r2SCAN with HSE06 band edges predicts that Ag3In deposited on ZnO(0001) (remark: this method failed its lab check) has an electron injection barrier of -0.15 eV and a hole injection barrier of 2.65 eV. r2SCAN with HSE06 band edges predicts that VPt3 deposited on diamond(001) (remark: this method failed its lab check) has an electron injection barrier of 4.31 eV and a hole injection barrier of 0.98 eV. r2SCAN with HSE06 band edges gives Sb deposited on ZnSe(001) (remark: this method failed a lab check: a barrier's change between two contacts on one III–V crystal; this method failed a lab check: a barrier's change between two nitrides or other such compounds on Si or Ge) an electron injection barrier of 1.32 eV and a hole injection barrier of 0.97 eV. As measured, Sb on ZnSe has a Schottky barrier for electrons of 1.34 eV (300 K, n-type; average where reported values spread). r2SCAN+rVV10 with HSE06 band edges predicts that a fcc Co(100) contact on tetragonal WO3(001) (remark: this method failed a lab check: a barrier's change between two metals on one substrate) has an electron injection barrier of -0.85 eV and a hole injection barrier of 2.52 eV. r2SCAN+rVV10 with HSE06 band edges gives a cubic ScSb(100) contact on hexagonal BN(0001) (remark: this method failed a lab check: a barrier's change between two metals on one substrate) an electron injection barrier of 2.87 eV and a hole injection barrier of 2.65 eV. r2SCAN with HSE06 band edges gives YCu5 deposited on GaN(0001) (remark: this method failed its lab check) an electron injection barrier of 1.23 eV and a hole injection barrier of 1.93 eV. r2SCAN with HSE06 band edges predicts that Cu on F-terminated diamond(001) (remark: this method failed its lab check) has an electron injection barrier of 1.41 eV and a hole injection barrier of 3.89 eV. r2SCAN with HSE06 band edges gives WSi2 deposited on Si(001), with interfacial Er (remark: this method failed its lab check; 4f levels left out) an electron injection barrier of 0.32 eV and a hole injection barrier of 0.80 eV. r2SCAN+rVV10 with HSE06 band edges gives a L12 VIr3(111) contact on orthorhombic Al4CO4(110) (remark: this method failed a lab check: a barrier's change between two metals on one substrate) an electron injection barrier of 3.09 eV and a hole injection barrier of 2.12 eV. r2SCAN+rVV10 with HSE06 band edges gives a cubic Nb3Sn(111) contact on cubic CeO2(111) (remark: this method failed a lab check: a barrier's change between two metals on one substrate) an electron injection barrier of 0.70 eV and a hole injection barrier of 2.77 eV. r2SCAN+rVV10 with HSE06 band edges gives Fd-3m LuRh2(110) on Fm-3m Cs2TeCl6(110) (remark: this method failed a lab check: a barrier's change between two metals on one substrate) an electron injection barrier of 0.45 eV and a hole injection barrier of 2.74 eV. r2SCAN+rVV10 with HSE06 band edges gives I4/mcm CuAl2(101) on R-3m CdCN2(11-20) (remark: this method failed a lab check: a barrier's change between two metals on one substrate) an electron injection barrier of 1.46 eV and a hole injection barrier of 2.14 eV. r2SCAN+rVV10 with HSE06 band edges predicts that Ta(110)/LaOCl(001) has an electron injection barrier of 1.39 eV. r2SCAN with HSE06 band edges predicts that ZrRuSi deposited on GaN(000-1) (remark: this method failed its lab check) has an electron injection barrier of 1.09 eV and a hole injection barrier of 2.06 eV. r2SCAN+rVV10 with HSE06 band edges predicts that Ni(111) on TiO2(101) (anatase structure) has an electron injection barrier of 0.20 eV. Measurements on Ni on TiO2 (rutile) find a Schottky barrier for electrons of 1.1 eV (film, 298 K, effective barrier, thermally grown oxide on Ti, current-voltage). r2SCAN+rVV10 with HSE06 band edges predicts that a Chevrel-phase Mo3Te4(10-11) contact on monoclinic Ta2O5(111) (remark: this method failed a lab check: a barrier's change between two metals on one substrate) has an electron injection barrier of 1.58 eV and a hole injection barrier of 3.11 eV. r2SCAN with HSE06 band edges gives ScNi2Ga deposited on 6H-SiC(000-1) (remark: this method failed its lab check) an electron injection barrier of 0.92 eV and a hole injection barrier of 1.99 eV. r2SCAN with HSE06 band edges gives TiCu2Al deposited on H-terminated diamond(111) (remark: this method failed its lab check) an electron injection barrier of 4.74 eV and a hole injection barrier of 0.55 eV. r2SCAN+rVV10 with HSE06 band edges gives a cubic HoTl(111) contact on cubic Ge(111) (remark: this method failed a lab check: a barrier's change between two metals on one substrate; 4f levels left out) an electron injection barrier of 0.45 eV and a hole injection barrier of 0.22 eV. r2SCAN+rVV10 with HSE06 band edges predicts that a fcc Co(100) contact on tetragonal MgF2(100) (remark: this method failed a lab check: a barrier's change between two metals on one substrate) has an electron injection barrier of 2.75 eV and a hole injection barrier of 6.88 eV. r2SCAN with HSE06 band edges predicts that Yb3Ge5 deposited on 6H-SiC(0001) (remark: this method failed its lab check) has an electron injection barrier of 1.02 eV and a hole injection barrier of 1.89 eV. r2SCAN+rVV10 with HSE06 band edges gives Bi(0001)/LiAlO2(100) an electron injection barrier of 2.84 eV. r2SCAN+rVV10 with HSE06 band edges gives a tetragonal FePt(001) contact on tetragonal CaMoO4(001) (remark: this method failed a lab check: a barrier's change between two metals on one substrate) an electron injection barrier of 0.73 eV and a hole injection barrier of 4.09 eV. r2SCAN+rVV10 with HSE06 band edges predicts that Fm-3m ZrB12(100) on Fm-3m SrO(100) (remark: this method failed a lab check: a barrier's change between two metals on one substrate) has an electron injection barrier of 0.79 eV and a hole injection barrier of 3.98 eV.